First-principles data

Co$_2$Mo$_4$Nb$_5$Ti (I4mm) by PBEsol => density of states N(E) averaged over approximately E$_F$ ± 0.4 eV 0.885 states/eV per atom, Hill shear modulus 62.06 GPa, Young's modulus (Voigt–Reuss–Hill average) 170.2 GPa, Ti$_3$Mo$_2$Co–Nb$_3$Mo$_2$Co mixing energy (P4/mmm endmembers as reference) -16.91 meV/atom, Poisson's ratio (Voigt–Reuss–Hill average) 0.371, longitudinal sound velocity v$_l$ (polycrystalline) 5.755 km/s
RuSrBa$_2$Sb$_2$O$_6$ (P-3m1) by OFR2 => density of states N(E) averaged over approximately E$_F$ ± 0.4 eV 0.332 states/eV per atom
NiMg$_5$ (P-62m), neutral Mg vacancy defect (next to 9 Mg and 3 Ni), 36-site supercell by MN12-SX => density of states N(E) averaged over approximately E$_F$ ± 0.4 eV 0.378 states/eV per atom
NbSi7C8 (P-4m2) by GFN1-xTB (tight binding) => density of states N(E) averaged over approximately E$_F$ ± 0.4 eV 0.331 states/eV per atom
Mo$_7$W$_5$ (P2/m), neutral Mo vacancy defect (site 3 of 4), 24-site supercell by HSE06 => density of states N(E) averaged over approximately E$_F$ ± 0.4 eV 0.426 states/eV per atom
orthorhombic tungsten diphosphide, Al replacing W, dopant: Al, 12.5% by r2SCAN => density of states N(E) averaged over approximately E$_F$ ± 0.4 eV 0.206 states/eV per atom
1T-palladium diselenide (P-3m1), Pt replacing Pd, 1 out of 9 by r2SCAN+rVV10 => density of states N(E) averaged over approximately E$_F$ ± 0.4 eV 0.356 states/eV per atom
Co$_3$MnB$_2$ (Fmm2), neutral Mn-on-Co antisite (next to 4 B, 7 Co and 4 Mn), 36-site supercell by HISS => density of states N(E) averaged over approximately E$_F$ ± 0.4 eV 0.159 states/eV per atom, spin polarization P close to the Fermi level -1.88 %, total magnetic moment per cell 46.31 μB, largest local spin magnetic moment μ$_{spin}$ 3.482 μB